Computed values

| Crystal | System | Theory | Remark | Si 2p3/2 core ionization energy (relative to the vacuum level of the surface with no adsorbate, calibrated using one experimental peak) [eV] | Si 2p3/2 binding energy shift relative to the substrate peak [eV] | Initial-state contribution to the Si 2p3/2 core-level shift relative to the substrate peak [eV] | Final-state term of ΔEB(Si 2p3/2) relative to the substrate peak [eV] |
|---|---|---|---|---|---|---|---|
| dimerized Si(100) (2×1) with a monolayer of H, one on each dimer atom | surface Si atom (bonded to 3 Si, and to Mn of the adsorbate; 0.1 Å above the adsorbate-free surface's top heavy atom) beside the adsorbed product of the step Si-H* + MnCp2 → Si-Mn(C5H5)* + CpH, coverage = 0.85/nm2 | r2SCAN ΔSCF on r2SCAN+rVV10 geometries | its lab check passed, but had no case like this; the product may have lower forms | 103.57 | -0.28 | -0.35 | 0.07 |